DFT results

HSE06 predicts that ClF6I2Ta (P2_12_12) has a computed least direct gap of 2.25 eV.